Calculated properties

Mn in place of W at the coincidence heterointerface of tetragonal WSi$_{2}$(110) and Si-terminated zinc-blende (3C) SiC(111), one solute atom per 0.71 nm², matched at 4:9 surface cells, rotated by 0.2°, SiC strained by -1.7% and -2.5%
functional: DFT-PBEsol
remark: the same calculation in r2SCAN missed its lab check; an idealized interface, with no sites tried inside the SiC; includes a transfer of charge that parted faces wouldn't have
Rice-Wang ΔW$_{sep}$ per solute, solute retained on the cleaved SiC surface (< 0 embrittling): 2.12 eV

bare Mo(110), F atom (bonded to C) of intact adsorbed CF3, coverage 0.89 per nm²
functional: r2SCAN on r2SCAN+rVV10 geometries
ground-state Bader charge of F: -0.68 e
atoms-in-molecules (AIM) charge on F with the core vacancy present and its charge counted: 0.02 e
adsorbate's uptake of Bader electrons in response to core ionisation (overstates the charge transfer): 0.46

o-HfO$_{2}$ (#29), complex formed by a Ti atom occupying a Hf lattice site and a native O interstitial, charge +1, spin 1/2, about C1 symmetry, nucleus: Hf with 7 O at 2.03 to 2.25 Å, 4.61 Å from the atom with the most spin
functional: r2SCAN on HSE06 geometries
remark: this charge is never the stable one; the electron may be partly the host's own; the isotropic part lacks core polarization
isotropic component of the ¹⁷⁷Hf hyperfine tensor: 4.70 MHz
dipolar ¹⁷⁷Hf hyperfine coupling constant T (A∥ = a$_{iso}$ + 2T): 0.72 MHz

indium gallium oxide (amorphous, 1 In per 1 Ga), O atom (bonded to 3 In; 3.40 Å from the defect) at an O vacancy (charge +2; the missing O was bonded to 3 In and 1 Ga; nearest metals In at 2.3 Å, Ga at 2.4 Å, In at 2.6 Å, In at 2.8 Å and In at 3.8 Å)
functional: LAK on r2SCAN geometries
remark: such values missed their lab check; a learned potential made the glass
¹⁷O quadrupole coupling C_Q (eQV_zz/h): 3.57 MHz

CuAu-I ordered In$_{0.5}$Ga$_{0.5}$As (#115), Ag atom occupying a Ga lattice site, In and Ga in alternate (001) planes (the real alloy is mostly random), charge -2
functional: DFT-r2SCAN
As Bader charge averaged over 4 atoms located 2.5 Å from the center of the defect: -0.61 e
In Bader charge (one atom, 4.1 Å from the defect center): 0.70 e
In Bader charge averaged over 7 atoms located 4.2 Å from the center of the defect: 0.69 e
Ga Bader charge averaged over 4 atoms located 4.2 Å from the center of the defect: 0.67 e

m-ZrO$_{2}$, complex formed by a Cl atom occupying an O lattice site and a Sc atom occupying a Zr lattice site, charge -1, spin 1/2, on the O site with 3 Zr at a mean 2.09 Å, about C1 symmetry
functional: r2SCAN on HSE06 geometries
sum of Cl atomic spin populations: 0.01 electrons
sum of O atomic spin populations: 0.28 electrons
sum of Sc atomic spin populations: 0.00 electrons
sum of Zr atomic spin populations: 0.70 electrons

4H-SiC (#186), complex formed by a Ga atom occupying a Si lattice site and a Mg atom occupying a Si lattice site, 4H polytype, charge 0, spin 3/2, on the hexagonal site of Si and the quasi-cubic site of Si, about Cs symmetry, nucleus: Ga with 4 C at 1.99 Å, part of the defect, 1.99 Å from the atom with the most spin
functional: r2SCAN on HSE06 geometries
remark: the isotropic part lacks core polarization; in a test radical the isotropic part was over 25% off the all-electron value
gallium-69 contact hyperfine constant: -34.9 MHz
Ga-69 dipolar hyperfine constant A$_{dip}$ (A∥ = A$_{iso}$ + 2A_dip): 2.79 MHz

cubic ZnS (#216), Ag_i at the S-terminated core of the 30° Shockley partial, Burgers vector 1/6⟨112⟩, line along ⟨110⟩, glide plane (111), core structure: glide set, unreconstructed, one defect per 15.2 Å of line
functional: DFT-r2SCAN
remark: this method missed its lab check in Si; includes the potential of a charged line, which depends on the cell
binding energy to the dislocation (positive = attractive) at a Fermi level 0.99 eV above the VBM: 2.16 eV
binding energy to the dislocation (positive = attractive) at a Fermi level 2.47 eV above the VBM: 2.16 eV

tetragonal ordered Mg$_{0.5}$Zn$_{0.5}$Se (#115), Si interstitial, an ordered alloy
functional: DFT-HSE06
Si–Se nearest-neighbour bond length for charge +2: 2.46 Å
Si–Se nearest-neighbour bond length for charge +1: 2.38 Å
Si–Zn nearest-neighbour bond length for charge 0: 2.28 Å
Si–Zn nearest-neighbour bond length for charge -2: 2.30 Å

hexagonal Co (#194), free-standing (0001) nanofilm (thickness 1.19 nm), 6 atomic layers, with 9.6 O atoms/nm² adsorbed in an ordered layer on the top face
functional: r2SCAN on rescaled PBEsol geometries
N(E$_{F}$) per atom of the conductor: 0.514 states/(eV atom)

α-quartz SiO$_{2}$(0001) bearing 9.7 nm⁻² geminal silanols, OH-to-F exchanged at 6.3 nm⁻², one impact of a neutral 50 eV Ar atom, incident along the normal, on a line that passes 0.42 Å from F at the top and 1.70 Å from H 0.1 Å below the top, slab at 0 K, depths below the host's highest atom, negative above it
functional: r2SCAN molecular dynamics
remark: one trajectory, not a mean
distance between the projectile and the closest atom at time 29.4 fs: 2.03 Å
distance between the projectile and the closest atom at time 39.9 fs: 2.18 Å
distance between the projectile and the closest atom at time 95.5 fs: 2.48 Å
distance between the projectile and the closest atom at time 131.1 fs: 1.79 Å
distance between the projectile and the closest atom at time 157.7 fs: 2.50 Å
distance between the projectile and the closest atom at time 210.6 fs: 3.52 Å

bixbyite Y$_{2}$O$_{3}$, Ni atom occupying an Y lattice site, charge 0, spin 1/2, on the Y site with 6 O at a mean 2.28 Å, about Ci symmetry, nucleus: O with 1 Ni at 2.00 Å and 3 Y at 2.32 to 2.37 Å, 2.0 Å from the atom with the most spin, mean of 2 alike
functional: DD-PBE0 on HSE06 geometries
isotropic hyperfine interaction with the oxygen-17 nucleus: -2.29 MHz
¹⁷O anisotropic hfi parameter (A∥ − a)/2: 9.34 MHz
oxygen-17 quadrupole coupling constant (QCC): -6.11 MHz
∫(ρ↑ − ρ↓) dV over the atom's Voronoi cell: -0.068 electrons

Si$_{2}$H$_{6}$ adsorbed on the F-precovered (16.9 nm⁻²), Si-terminated (112) surface of tetragonal MoSi$_{2}$, 1.24 nm² cell
functional: RPBE//rev-vdW-DF2
remark: the same calculation in rev-vdW-DF2 missed its lab check on clean surfaces; the surface itself rearranges; the layer has a lower arrangement that the search missed; may include a further rebuilding of the surface
adsorption energy E$_{ads}$ (negative = bound): 0.16 eV
ΔE$_{ads}$ relative to the clean surface (positive = weaker adsorption): -0.05 eV

Mg-doped Σ13 (510)[001] symmetric tilt GB in fcc Cu, substituting for Cu, 3.07 solute atoms per nm²
functional: r2SCAN + Landauer transport
remark: this method missed its lab check on pure metals' clean boundaries; may not be converged
change in specific resistance relative to the clean grain boundary: 0.015 fΩ m²
AR: 0.127 fΩ m²
electron reflection coefficient R (mean): 12.5 %
Landauer conductance divided by cross-sectional area: 0.9882 ×10¹⁵ S/m²

cubic OsAl (#221), bound Br–vacancy pair, with the vacancy on the Os site,, Br next to 8 Al and 6 Os
functional: DFT-r2SCAN
QTAIM atomic charge q(Br): -0.78 e
bromine atomic volume V from Bader partitioning: 19.4 Å^3

zinc interstitial in amorphous La$_{2}$Si$_{2}$O$_{7}$, charge +2, mean over cells
functional: DFT-r2SCAN
remark: not checked against measurements; a learned potential made the glass; a lower path may be missing
activation barrier for moving 10 Å from the ground-state site: 2.56 eV

the aqueous cleavage of the Sn-N bond of Sn(OH)3-NHSn(OH)3 (a cluster model of the oxidised surface of a nitride of Sn) by water, 3 further explicit waters, in pure water, hydrolysis
functional: B3LYP-D4/C-PCM
remark: this method missed its lab check; the metal has fewer neighbors than in many solids, so may react far more easily than its film; the metal may hold too few waters; ωB97M-V's barriers on metals are below measured ones; forms with a further bridge, which can be much lower, were left out
Gibbs free energy increase at 25 °C between the two points that define the ωB97M-V barrier: 62.9 kJ/mol

reaction Co(Me-amd)2* → Co(Me-amd)* + Me-amd* on Co/Si-terminated CoSi(100) precovered with 14.1 Si per nm², 1.56 nm² cell, Me-amd: N,N'-dimethylacetamidinate
functional: harmonic transition-state theory on rev-vdW-DF2
remark: this method missed its lab check on clean surfaces' barriers; the barrier may be far too high, as the path may not begin at the reactant's lowest pose; the surface itself rearranges; the saddle is mainly another motion than the bond's breaking; may be too fast, as any rise to the separated fragments isn't counted; DFT didn't follow the whole path
base-10 logarithm of the reactive sticking coefficient at 300 °C: 0.0

SrTiO$_{3}$ (perovskite, 8 f.u. cell, 2 Nd in place of Sr, 2 Al in place of Ti), one quasi-random cell, stress-free, space group Cm
functional: DD-PBE0 on r2SCAN+rVV10 geometries
remark: not checked against measurements; 4f levels left out
calculated E$_{g}$: 3.51 eV

the reaction Cu(hfac)(cod)* → Cu(CF3C(O)CC(CF3)O)(cod)* + H* on Al-terminated θ-CuAl2(001) precovered with 3.8 CH3 per nm², 1.83 nm² cell, cod: 1,5-cyclooctadiene, hfac: hexafluoroacetylacetonate
functional: optB88-vdW//rev-vdW-DF2
remark: the same calculation in rev-vdW-DF2 missed its lab check on clean surfaces' barriers; the surface itself rearranges; the search may have missed a lower arrangement of the layer; the clean surface was searched harder than the layer; the clean surface's value is doubtful; it binds differently on the clean surface
ΔE$_{a}$,app (covered − clean), with gas-phase reference states: 0.21 eV

fluorine-terminated silicon (100) in the 2×1 reconstruction (one F at each end of every dimer), one impact of a neutral 75 eV Ar atom, incident along the normal, on a line that passes 1.31 Å from Si 2.5 Å below the top and 0.63 Å from Si 3.9 Å below the top, slab at 0 K
functional: r2SCAN molecular dynamics
remark: not checked against measurements; the slab is thin for this impact; one trajectory, not a mean
kinetic energy of the Si ejected from the back: 0.60 eV
exit angle of the Si ejected from the back (from the normal): 87 degrees

amorphous In-Ga-Zn-O (In:Ga:Zn = 1:2:1), Ga atom (bonded to 4 O; 3.06 Å from the defect) at an O vacancy holding two H (charge 0; as two H on metals; the missing O was bonded to 1 In, 1 Ga and 1 Zn; nearest metals Zn at 1.8 Å, Ga at 2.1 Å, In at 2.6 Å, Ga at 3.1 Å and Ga at 3.2 Å)
functional: DFT-r2SCAN
remark: such values missed their lab check; a learned potential made the glass; the sign means little, as η is near 1
⁷¹Ga NMR quadrupolar coupling parameter C_Q: 18.8 MHz
EFG asymmetry parameter η: 0.96

LaCl3(10-10), reaction La* + 3 Cl* + HNMe2(g) → La vacancy + LaCl2(NMe2)(g) + HCl(g) at a top La atom (originally bonded to 8 Cl), 1.96 nm² cell
functional: RPBE//r2SCAN+rVV10
remark: r2SCAN+rVV10 missed its lab check on which materials etch
net reaction energy per atom removed: 3.47 eV

bare β-Si3N4(0001), band of the C-H stretch of CH3 bonded to two Si (the 2nd highest in wavenumber of 3 such; one mode per cell) at the reacting site after the step SiMe3(NMe2) → SiMe3* + NMe2*, 1.5 nm² cell
functional: r2SCAN+rVV10
remark: such values missed their lab check in r2SCAN+rVV10; the product may have lower forms
harmonic frequency ω: 2998 1/cm
anharmonic frequency (Morse estimate): 2785 1/cm
harmonic wavenumber with deuterium substituted for hydrogen: 2205 1/cm

unsupported 6-cation-layer (111) slab cleaved from ferroelectric o-Hf$_{0.5}$Zr$_{0.5}$O$_{2}$ (Pca21), polar axis c, Hf and Zr in alternate planes, with 1 × (OH⁻ added on the positive face and H⁺ added on the negative face), doped with 2 La for Hf and 1 O vacancy per 45 Å² cell, dopants in the outermost cation layer at the polarization's negative face
functional: r2SCAN+rVV10
remark: not checked against measurements; sensitive to the arrangement of H; the k-mesh can miss a band edge
ionization potential of the positively poled surface: 6.57 eV
ionisation energy I of the surface with negative bound charge: 5.34 eV
E$_{vac}$ − E$_{CBM}$ at the positive polar face: 2.48 eV
χ (P⁻ surface): 1.25 eV
calculated E$_{g}$ (counting any surface states): 4.09 eV

amorphous In-Ga-Zn oxide (In:Ga:Zn = 1:3:6), O atom (bonded to 1 In, 1 Ga and 1 Zn at 1.80 to 2.20 Å), defect-free, quenched sample 8
functional: HSE06 on r2SCAN geometries
remark: such values missed their lab check; a learned potential made the glass
¹⁷O quadrupole coupling C_Q (eQV_zz/h): 3.40 MHz

reaction WH2Cp2* → WH2(cyclo[CCHCHCHCH])(Cp)* + H* on W(110)
functional: r2SCAN+rVV10//rev-vdW-DF2
remark: the same calculation in rev-vdW-DF2 missed its lab check; an adsorbate's ring lies on the surface, and has nearly left its metal; it probably has a faster way to split
transition-state energy relative to the adsorbed reactant: 0.83 eV

monoclinic InGaZnO$_{4}$ (#10), complex formed by a Li atom occupying a Zn lattice site and a Mg atom occupying a Zn lattice site, Ga and Zn ordered in rows, charge +1, spin 1, about Cs symmetry, nucleus: O with 1 Li at 1.92 Å and 3 In at 2.14 to 2.15 Å, 2.84 Å from the atom with the most spin
functional: DFT-HSE06
isotropic hyperfine interaction with the oxygen-17 nucleus: -5.82 MHz
¹⁷O anisotropic hfi parameter (A∥ − a)/2: 3.14 MHz
oxygen-17 quadrupole coupling constant (QCC): 2.47 MHz
EFG asymmetry parameter η: 0.21
∫(ρ↑ − ρ↓) dV over the atom's Voronoi cell: 0.068 electrons
integrated s spin density inside the atomic PAW sphere: 0.002 electrons

indium zinc oxide (amorphous, 2 In per 1 Zn), O atom (bonded to 1 In and 2 Zn at 1.91 to 2.08 Å), defect-free, quenched sample 8
functional: DFT-r2SCAN
remark: such values missed their lab check; a learned potential made the glass
¹⁷O quadrupole coupling C_Q (eQV_zz/h): 5.31 MHz
EFG asymmetry parameter η: 0.31

reaction NiCp(NO)* → Ni(cyclo[CCHCHCHCH])(NO)* + H* on Al/Ni-terminated NiAl(110) precovered with 22.4 Ni per nm², 0.94 nm² cell
functional: harmonic transition-state theory on RPBE//rev-vdW-DF2
remark: the surface itself rearranges; the layer rearranges into a higher form than its reference, and a lower one may exist; an adsorbed state may be short-lived; may be too fast, as any rise to the separated fragments isn't counted
log10(k$_{1}$/s⁻¹), forward step, T = 200 °C: 6.8
log10(k$_{1}$/s⁻¹), forward step, T = 300 °C: 7.9
log10(k$_{1}$/s⁻¹), forward step, T = 400 °C: 8.7

adsorbed TiF$_{4}$ on the distorted bare c-TaN(100) surface, coverage 0.65 per nm², intact
functional: r2SCAN+rVV10
remark: this method missed its lab check; the thin slab distorts; the surface is metastable, as it has a lower form
adsorption energy (negative if bound): -4.06 eV

gallium zinc oxide (amorphous, 1 Ga per 5 Zn), O atom (bonded to 2 Ga and 1 Zn at 1.84 to 1.95 Å), defect-free, quenched sample 7
functional: DFT-r2SCAN
remark: such values missed their lab check; a learned potential made the glass; the sign means little, as η is near 1
¹⁷O quadrupole coupling C_Q (eQV_zz/h): 4.86 MHz
EFG asymmetry parameter η: 0.96